{"compound": "Cs3HF2", "space_group": "Immm", "system": "(001) face, slab thickness = 6.4 Å", "method": "PBEsol+D3(BJ)", "remark": "doubtful: it includes the strain energy of another functional's geometry", "surface energy σ [J/m2]": 0.4}
{"compound": "Mg2AsI", "space_group": "P3m1", "system": "(11-20) face, slab thickness = 4.1 Å", "method": "DFT-LDA", "remark": "doubtful: it includes the strain energy of another functional's geometry", "surface energy σ [J/m2]": 0.5}
{"compound": "lithium iron arsenide", "space_group": "P4/nmm", "system": "(100) face, slab thickness = 5.7 Å", "method": "revPBE", "remark": "doubtful: it includes the strain energy of another functional's geometry", "surface energy σ [J/m2]": 1.0}
{"compound": "CsCNO", "space_group": "Pnma", "system": "(100) face, slab thickness = 11.7 Å", "method": "DFT (PBE)", "remark": "doubtful: it includes the strain energy of another functional's geometry", "surface energy σ [J/m2]": 0.1}
{"compound": "wurtzite aluminium phosphide", "system": "(10-10) face, slab thickness = 13.5 Å", "method": "DFT (PBEsol)", "surface energy σ [J/m2]": 0.9}
{"compound": "CdZnO2", "space_group": "R3m", "system": "(11-20) face, slab thickness = 8.4 Å", "method": "DFT (PBEsol)", "surface energy σ [J/m2]": 0.7}
{"compound": "β-cuprous mercuric iodide", "space_group": "I-42m", "system": "(101) face, slab thickness = 10.8 Å", "method": "MACE-MPA-0 (machine-learned potential)", "surface energy σ [J/m2]": 0.1}
{"compound": "B20 MnSi", "space_group": "P213", "system": "(001) surface, 6.7 Å film", "method": "DFT (PBEsol)", "surface energy σ [J/m2]": 2.5}